Computed values

When TaTiPd$_{2}$ (P4mm) is calculated with r2SCAN meta-GGA, the mass density is 11.48 g cm⁻³, the ⟨d$_{NN}$⟩ is 2.655 Å, the a is 3.218 Å, the cell parameter along the c axis is 6.168 Å and the ⟨d$_{NN}$⟩ (Ti site, 14-fold coordination) is 2.932 Å.

When Cu3AuAg (C2/c) is calculated with r2SCAN meta-GGA, the mass density is 11.79 g cm⁻³, the ⟨d$_{NN}$⟩ is 2.644 Å, the a is 4.638 Å, the lattice constant b is 13.66 Å, the cell parameter along the c axis is 4.664 Å and the β (conventional cell) is 109.2 °.

When SnSSe (P3m1) is calculated with r2SCAN+D3(BJ), the mass density is 5.166 g cm⁻³, the ⟨d$_{NN}$⟩ is 2.636 Å, the a is 3.742 Å, the cell parameter along the c axis is 18.27 Å and the ⟨d$_{NN}$⟩ (Sn site, 6-fold coordination) is 2.641 Å.

We ran HSE06 hybrid DFT on CsSnO$_{6}$I (P312) and found that its mass density is 4.740 g cm⁻³, its ⟨d$_{NN}$⟩ is 2.039 Å, its a is 5.305 Å, its cell parameter along the c axis is 6.820 Å and its ⟨d$_{NN}$⟩ (Sn site, 6-fold coordination) is 2.071 Å.

We ran r2SCAN meta-GGA on NaLiCdSiS$_{2}$Se$_{2}$ (P1) and found that its mass density is 3.399 g cm⁻³, its ⟨d$_{NN}$⟩ is 2.333 Å, its a is 5.614 Å, its lattice constant b is 5.664 Å, its cell parameter along the c axis is 7.071 Å and its ⟨d$_{NN}$⟩ (Li site, 4-fold coordination) is 2.515 Å.

When Mg$_{8}$Sr$_{3}$Er (P$\bar{4}$m2) is calculated with DFT (PBEsol), the mass density is 2.946 g cm⁻³, the ⟨d$_{NN}$⟩ is 3.272 Å, the a is 6.277 Å, the cell parameter along the c axis is 8.935 Å, the average distance from Sr to its 16 nearest neighbors is 3.739 Å and the average distance from Er to its 16 nearest neighbors is 3.699 Å.

When TiTa2Mo5 (I4/mmm) is calculated with r2SCAN meta-GGA, the mass density is 11.44 g cm⁻³, the ⟨d$_{NN}$⟩ is 2.757 Å, the a is 6.366 Å, the cell parameter along the c axis is 6.371 Å and the ⟨d$_{NN}$⟩ (Mo site, 8-fold coordination) is 2.757 Å.

When Rb$_{2}$NaCaF$_{6}$ (Fm$\bar{3}$m) is calculated with r2SCAN meta-GGA, the mass density is 3.336 g cm⁻³, the ⟨d$_{NN}$⟩ is 2.393 Å, the a is 8.849 Å and the ⟨d$_{NN}$⟩ (Ca site, 6-fold coordination) is 2.208 Å.

We ran r2SCAN meta-GGA on Sr$_{2}$Mg$_{5}$Ga$_{3}$ (Amm2) and found that its mass density is 3.304 g cm⁻³, its ⟨d$_{NN}$⟩ is 2.837 Å, its a is 6.574 Å, its lattice constant b is 6.542 Å, its cell parameter along the c axis is 11.83 Å and its average distance from Ga to its 4 nearest neighbors is 2.745 Å.

We ran rVV10 on Bi2Se5 (C2/m) and found that its mass density is 6.450 g cm⁻³, its ⟨d$_{NN}$⟩ is 2.744 Å, its a is 13.53 Å, its lattice constant b is 4.005 Å, its cell parameter along the c axis is 8.948 Å and its β (conventional cell) is 120.3 °.

We ran DFT (PBEsol) on SrSnP$_{2}$O$_{8}$ (P$\bar{3}$) and found that its mass density is 4.306 g cm⁻³, its ⟨d$_{NN}$⟩ is 1.689 Å, its a is 4.867 Å, its cell parameter along the c axis is 7.449 Å and its ⟨d$_{NN}$⟩ (Sn site, 6-fold coordination) is 2.038 Å. Experimentally, SrSnP2O8 (C2/c) has a density of 4.146 g/cm³ (single crystal, 298 K, X-ray density, single-crystal X-ray diffraction).

When CdAlB$_{4}$ (Immm) is calculated with r2SCAN meta-GGA, the mass density is 5.140 g cm⁻³, the ⟨d$_{NN}$⟩ is 2.023 Å, the a is 3.095 Å, the lattice constant b is 5.387 Å, the cell parameter along the c axis is 7.079 Å and the ⟨d$_{NN}$⟩ (Cd site, 12-fold coordination) is 2.527 Å.